We ran transition-state theory on ωB97M(2)//PBE0-D3(BJ) on the gas-phase reaction ReO3Et → ReO3H + C2H4 (remark: not checked against measurements) and found that its log10 of the high-pressure rate constant in s⁻¹ (200 °C) is -15.5, its log10 of the high-pressure rate constant in s⁻¹ (300 °C) is -10.6 and its log10 of the high-pressure rate constant in s⁻¹ (400 °C) is -7.1.

When the gas-phase reaction Zn(NEtMe)2 → ZnH(NEtMe) + MeN=CHMe is calculated with transition-state theory on CCSD(T)//PBE0-D3(BJ) (remark: not checked against measurements), the log10 of the high-pressure rate constant in s⁻¹ (200 °C) is -5.6, the log10 of the high-pressure rate constant in s⁻¹ (300 °C) is -2.3 and the log10 of the high-pressure rate constant in s⁻¹ (400 °C) is 0.1.

When the gas-phase reaction Al(NiPr2)3 → Al(NHiPr)(NiPr2)2 + propene is calculated with transition-state theory on ωB97M-V//PBE0-D3(BJ) (remark: not checked against measurements), the log10 of the high-pressure rate constant in s⁻¹ (200 °C) is -17.1, the log10 of the high-pressure rate constant in s⁻¹ (300 °C) is -11.8 and the log10 of the high-pressure rate constant in s⁻¹ (400 °C) is -8.1.

When the gas-phase reaction Ge(nBu)Cl3 → GeHCl3 + C4H8 (C4H8: 1-butene) is calculated with transition-state theory on ωB97M-V//PBE0-D3(BJ) (remark: not checked against measurements), the log10 of the high-pressure rate constant in s⁻¹ (200 °C) is -23.0, the log10 of the high-pressure rate constant in s⁻¹ (300 °C) is -16.7 and the log10 of the high-pressure rate constant in s⁻¹ (400 °C) is -12.2.

We ran transition-state theory on PBE0-D3(BJ) on the gas-phase reaction SiH3(OSiMe3) → SiH2 + SiMe3(OH) (remark: not checked against measurements; the saddle lies below the separated products) and found that its log10 of the high-pressure rate constant in s⁻¹ (200 °C) is -22.2, its log10 of the high-pressure rate constant in s⁻¹ (300 °C) is -15.9 and its log10 of the high-pressure rate constant in s⁻¹ (400 °C) is -11.5.

We ran transition-state theory on PBE0-D3(BJ) on the gas-phase reaction Pb(OEt)4 → PbH(OEt)3 + MeCHO (remark: not checked against measurements) and found that its log10 of the high-pressure rate constant in s⁻¹ (200 °C) is -5.9, its log10 of the high-pressure rate constant in s⁻¹ (300 °C) is -2.6 and its log10 of the high-pressure rate constant in s⁻¹ (400 °C) is -0.2.

When the gas-phase reaction SnCl3(NHEt) → SnHCl3 + HN=CHMe is calculated with transition-state theory on ωB97M(2)//PBE0-D3(BJ) (remark: not checked against measurements), the log10 of the high-pressure rate constant in s⁻¹ (200 °C) is -12.6, the log10 of the high-pressure rate constant in s⁻¹ (300 °C) is -8.1 and the log10 of the high-pressure rate constant in s⁻¹ (400 °C) is -4.9.

We ran transition-state theory on ωB97M-V//PBE0-D3(BJ) on the gas-phase reaction InH2Et → InH + C2H6 (remark: not checked against measurements) and found that its log10 of the high-pressure rate constant in s⁻¹ (200 °C) is -13.8, its log10 of the high-pressure rate constant in s⁻¹ (300 °C) is -9.0 and its log10 of the high-pressure rate constant in s⁻¹ (400 °C) is -5.7.

We ran transition-state theory on PBE0-D3(BJ) on the gas-phase reaction GeMe3(StBu) → GeMe3(SH) + Me2C=CH2 (remark: not checked against measurements) and found that its log10 of the high-pressure rate constant in s⁻¹ (200 °C) is -10.7, its log10 of the high-pressure rate constant in s⁻¹ (300 °C) is -6.3 and its log10 of the high-pressure rate constant in s⁻¹ (400 °C) is -3.3.

We ran transition-state theory on CCSD(T)//PBE0-D3(BJ) on the gas-phase reaction AlH2(OSiMe3) → AlH + SiMe3(OH) (remark: not checked against measurements) and found that its log10 of the high-pressure rate constant in s⁻¹ (200 °C) is -21.9, its log10 of the high-pressure rate constant in s⁻¹ (300 °C) is -15.8 and its log10 of the high-pressure rate constant in s⁻¹ (400 °C) is -11.5.

When the gas-phase reaction Zr(NHtBu)(NMe2)3 → Zr(NH2)(NMe2)3 + Me2C=CH2 is calculated with transition-state theory on ωB97M-V//PBE0-D3(BJ) (remark: not checked against measurements), the log10 of the high-pressure rate constant in s⁻¹ (200 °C) is -18.2, the log10 of the high-pressure rate constant in s⁻¹ (300 °C) is -12.7 and the log10 of the high-pressure rate constant in s⁻¹ (400 °C) is -8.8.

When the gas-phase reaction SiH3F → SiH2 + HF is calculated with transition-state theory on ωB97M-V//PBE0-D3(BJ) (remark: not checked against measurements), the log10 of the high-pressure rate constant in s⁻¹ (200 °C) is -25.8, the log10 of the high-pressure rate constant in s⁻¹ (300 °C) is -18.8 and the log10 of the high-pressure rate constant in s⁻¹ (400 °C) is -13.8.

We ran transition-state theory on r²SCAN-D4//PBE0-D3(BJ) on the gas-phase reaction HfCp2(OiPr)2 → HfCp2H(OiPr) + Me2CO (remark: not checked against measurements) and found that its log10 of the high-pressure rate constant in s⁻¹ (200 °C) is -9.7, its log10 of the high-pressure rate constant in s⁻¹ (300 °C) is -5.7 and its log10 of the high-pressure rate constant in s⁻¹ (400 °C) is -2.9.

We ran transition-state theory on CCSD(T)//PBE0-D3(BJ) on the gas-phase reaction Si(NMe2)3(NEtMe) → SiH(NMe2)3 + MeN=CHMe (remark: not checked against measurements) and found that its log10 of the high-pressure rate constant in s⁻¹ (200 °C) is -22.1, its log10 of the high-pressure rate constant in s⁻¹ (300 °C) is -16.0 and its log10 of the high-pressure rate constant in s⁻¹ (400 °C) is -11.7.

When the gas-phase reaction Zn(nPr)Cl → ZnHCl + propene is calculated with transition-state theory on ωB97M-V//PBE0-D3(BJ) (remark: not checked against measurements), the log10 of the high-pressure rate constant in s⁻¹ (200 °C) is -10.0, the log10 of the high-pressure rate constant in s⁻¹ (300 °C) is -6.0 and the log10 of the high-pressure rate constant in s⁻¹ (400 °C) is -3.1.

When the gas-phase reaction P(NEtMe)3 → P(NHMe)(NEtMe)2 + C2H4 is calculated with transition-state theory on ωB97M(2)//PBE0-D3(BJ) (remark: not checked against measurements), the log10 of the high-pressure rate constant in s⁻¹ (200 °C) is -17.5, the log10 of the high-pressure rate constant in s⁻¹ (300 °C) is -12.2 and the log10 of the high-pressure rate constant in s⁻¹ (400 °C) is -8.4.

When the gas-phase reaction TaCl4(NMe2) → TaHCl4 + MeN=CH2 is calculated with transition-state theory on r²SCAN-D4//PBE0-D3(BJ) (remark: not checked against measurements; the saddle lies below the separated products), the log10 of the high-pressure rate constant in s⁻¹ (200 °C) is -7.5, the log10 of the high-pressure rate constant in s⁻¹ (300 °C) is -3.9 and the log10 of the high-pressure rate constant in s⁻¹ (400 °C) is -1.4.

When the gas-phase reaction Ge(OEt)4 → GeH(OEt)3 + MeCHO is calculated with transition-state theory on ωB97M(2)//PBE0-D3(BJ) (remark: not checked against measurements), the log10 of the high-pressure rate constant in s⁻¹ (200 °C) is -15.8, the log10 of the high-pressure rate constant in s⁻¹ (300 °C) is -10.7 and the log10 of the high-pressure rate constant in s⁻¹ (400 °C) is -7.1.

We ran transition-state theory on r²SCAN-D4//PBE0-D3(BJ) on the gas-phase reaction ZnHEt → ZnH2 + C2H4 (remark: not checked against measurements) and found that its log10 of the high-pressure rate constant in s⁻¹ (200 °C) is -5.9, its log10 of the high-pressure rate constant in s⁻¹ (300 °C) is -2.6 and its log10 of the high-pressure rate constant in s⁻¹ (400 °C) is -0.3.

We ran transition-state theory on ωB97M(2)//PBE0-D3(BJ) on the gas-phase reaction SiCl3(NHEt) → SiCl3(NH2) + C2H4 (remark: not checked against measurements) and found that its log10 of the high-pressure rate constant in s⁻¹ (200 °C) is -21.4, its log10 of the high-pressure rate constant in s⁻¹ (300 °C) is -15.3 and its log10 of the high-pressure rate constant in s⁻¹ (400 °C) is -11.0.

We ran transition-state theory on ωB97M-V on the gas-phase reaction SeH(CF3) → Se + CHF3 (remark: not checked against measurements; the products need a change of spin) and found that its log10 of the high-pressure rate constant in s⁻¹ (200 °C) is -15.9, its log10 of the high-pressure rate constant in s⁻¹ (300 °C) is -10.9 and its log10 of the high-pressure rate constant in s⁻¹ (400 °C) is -7.3.

We ran transition-state theory on ωB97M(2)//PBE0-D3(BJ) on the gas-phase reaction SeH(vinyl) → Se + C2H4 (remark: not checked against measurements; the products need a change of spin) and found that its log10 of the high-pressure rate constant in s⁻¹ (200 °C) is -8.5, its log10 of the high-pressure rate constant in s⁻¹ (300 °C) is -4.7 and its log10 of the high-pressure rate constant in s⁻¹ (400 °C) is -2.0.

When the gas-phase reaction Mo(OEt)6 → MoH(OEt)5 + MeCHO is calculated with transition-state theory on r²SCAN-D4//PBE0-D3(BJ) (remark: not checked against measurements), the log10 of the high-pressure rate constant in s⁻¹ (200 °C) is -7.5, the log10 of the high-pressure rate constant in s⁻¹ (300 °C) is -3.8 and the log10 of the high-pressure rate constant in s⁻¹ (400 °C) is -1.2.

We ran transition-state theory on PBE0-D3(BJ) on the gas-phase reaction InCl2(NEtMe) → InHCl2 + MeN=CHMe (remark: not checked against measurements) and found that its log10 of the high-pressure rate constant in s⁻¹ (200 °C) is -3.2, its log10 of the high-pressure rate constant in s⁻¹ (300 °C) is -0.3 and its log10 of the high-pressure rate constant in s⁻¹ (400 °C) is 1.8.

We ran transition-state theory on ωB97M(2)//PBE0-D3(BJ) on the gas-phase reaction Hf(NEt2)(OMe)3 → HfH(OMe)3 + EtN=CHMe (remark: not checked against measurements; the saddle lies below the separated products) and found that its log10 of the high-pressure rate constant in s⁻¹ (200 °C) is -5.9, its log10 of the high-pressure rate constant in s⁻¹ (300 °C) is -2.6 and its log10 of the high-pressure rate constant in s⁻¹ (400 °C) is -0.3.

When the gas-phase reaction Zn(vinyl)Cl → ZnHCl + C2H2 is calculated with transition-state theory on PBE0-D3(BJ) (remark: not checked against measurements), the log10 of the high-pressure rate constant in s⁻¹ (200 °C) is -15.5, the log10 of the high-pressure rate constant in s⁻¹ (300 °C) is -10.4 and the log10 of the high-pressure rate constant in s⁻¹ (400 °C) is -6.8.

When the gas-phase reaction BiH2(NEt2) → BiH3 + EtN=CHMe is calculated with transition-state theory on CCSD(T)//PBE0-D3(BJ) (remark: not checked against measurements), the log10 of the high-pressure rate constant in s⁻¹ (200 °C) is -14.4, the log10 of the high-pressure rate constant in s⁻¹ (300 °C) is -9.5 and the log10 of the high-pressure rate constant in s⁻¹ (400 °C) is -6.0.

We ran transition-state theory on ωB97M-V//PBE0-D3(BJ) on the gas-phase reaction PtHMe(cod) → Pt(cod) + CH4 (cod: 1,5-cyclooctadiene) (remark: not checked against measurements; the saddle lies below the separated products) and found that its log10 of the high-pressure rate constant in s⁻¹ (200 °C) is -0.8, its log10 of the high-pressure rate constant in s⁻¹ (300 °C) is 2.3 and its log10 of the high-pressure rate constant in s⁻¹ (400 °C) is 4.5.

When the gas-phase reaction BiH2(iBu) → BiH3 + Me2C=CH2 is calculated with transition-state theory on CCSD(T)//PBE0-D3(BJ) (remark: not checked against measurements; a lower saddle may have been missed), the log10 of the high-pressure rate constant in s⁻¹ (200 °C) is -9.7, the log10 of the high-pressure rate constant in s⁻¹ (300 °C) is -5.6 and the log10 of the high-pressure rate constant in s⁻¹ (400 °C) is -2.7.

We ran transition-state theory on ωB97M(2)//PBE0-D3(BJ) on the gas-phase reaction InH2Cl → InH + HCl (remark: not checked against measurements) and found that its log10 of the high-pressure rate constant in s⁻¹ (200 °C) is -8.1, its log10 of the high-pressure rate constant in s⁻¹ (300 °C) is -4.3 and its log10 of the high-pressure rate constant in s⁻¹ (400 °C) is -1.6.

When the gas-phase reaction GeH3(OEt) → GeH4 + MeCHO is calculated with transition-state theory on r²SCAN-D4//PBE0-D3(BJ) (remark: not checked against measurements), the log10 of the high-pressure rate constant in s⁻¹ (200 °C) is -14.7, the log10 of the high-pressure rate constant in s⁻¹ (300 °C) is -9.8 and the log10 of the high-pressure rate constant in s⁻¹ (400 °C) is -6.3.

When the gas-phase reaction SnH3(NHtBu) → SnH3(NH2) + Me2C=CH2 is calculated with transition-state theory on ωB97M(2)//PBE0-D3(BJ) (remark: not checked against measurements), the log10 of the high-pressure rate constant in s⁻¹ (200 °C) is -17.3, the log10 of the high-pressure rate constant in s⁻¹ (300 °C) is -12.0 and the log10 of the high-pressure rate constant in s⁻¹ (400 °C) is -8.2.